MACE-MPA-0 (machine-learned potential) run on HfZrIr4Zn2 (space group I-4m2) finished: formation energy per atom = -0.6 eV per atom
r2SCAN+SOC run on Mg2Cd3Se2Te3 (space group Cm, monoclinic) (remark: doubtful: it includes the strain energy of another functional's geometry) finished: formation energy per atom = -0.9 eV per atom
SevenNet-l3i5 (machine-learned potential) run on TaNi6Cu5 intermetallic (space group P2/m, monoclinic) finished: formation energy per atom = -0.1 eV per atom
PBEsol run on yttrium indium iridium oxide Y3InIr4O14 (space group R-3m, rhombohedral) finished: formation energy per atom = -1.9 eV per atom
r2SCAN+D3(BJ) run on lanthanum tin oxide La6Sn3O2 (space group I4/mmm, tetragonal) finished: formation energy per atom = -1.7 eV per atom
HSE06 run on Au4Ag2Li2Cd (space group C2/m) finished: formation energy per atom = -0.3 eV per atom
PBEsol run on Zr2CS MAX phase finished: formation energy per atom = -1.5 eV per atom
HSE06 run on Cs2ThH2S4 (space group P-1) finished: formation energy per atom = -1.3 eV per atom
r2SCAN run on orthorhombic GdCrO3 (remark: not the ground state) finished: formation energy per atom = -3.1 eV per atom
rMS-RPBEl run on SrIrBN (space group P4/nmm, tetragonal) (remark: doubtful: it includes the strain energy of another functional's geometry) finished: formation energy per atom = -0.7 eV per atom
r2SCAN run on BaLaAu4 (space group P6/mmm) finished: formation energy per atom = -0.9 eV per atom
PBEsol run on Ag4Cu intermetallic (space group C2/m, monoclinic) finished: formation energy per atom = 0.0 eV per atom
PET-OMat-S (machine-learned potential) run on AgCuIn2Te4 (space group I-42m) finished: formation energy per atom = -0.3 eV per atom
vdW-DF3-opt2 run on Zr4TiIn3 intermetallic (space group I4/mmm, tetragonal) (remark: doubtful: it includes the strain energy of another functional's geometry) finished: formation energy per atom = -0.3 eV per atom
HSE06 run on AgSn5Sb4 (space group I4/mmm) (remark: doubtful: it includes the strain energy of another functional's geometry) finished: formation energy per atom = 0.1 eV per atom
PBEsol run on NaSnF2Br (space group P21/m, monoclinic) finished: formation energy per atom = -2.1 eV per atom
MACE-MPA-0 (machine-learned potential) run on Sn2Ge3SeTe4 (space group R3m, rhombohedral) finished: formation energy per atom = -0.2 eV per atom
MS0 run on Nb2RhAl3 intermetallic (space group P63/mmc, hexagonal) (remark: doubtful: it includes the strain energy of another functional's geometry) finished: formation energy per atom = -0.7 eV per atom
PET-MAD-S 1.6 (machine-learned potential) run on iridium copper boride IrCuB (space group Fdd2, orthorhombic) finished: formation energy per atom = -0.2 eV per atom
rVV10 run on WMo2S5Te (space group Cm, monoclinic) finished: formation energy per atom = -0.8 eV per atom
r2SCAN run on HfPdBi intermetallic (space group P-62m, hexagonal) finished: formation energy per atom = -0.2 eV per atom
HSE06 run on Pt2NiCu5 intermetallic (space group P-4m2, tetragonal) finished: formation energy per atom = -0.1 eV per atom
LDA run on Ni6In2N (space group Fm-3m) (remark: doubtful: it includes the strain energy of another functional's geometry) finished: formation energy per atom = -0.2 eV per atom
PBEsol run on Pd5Au7 intermetallic (space group C2/m, monoclinic) finished: formation energy per atom = -0.1 eV per atom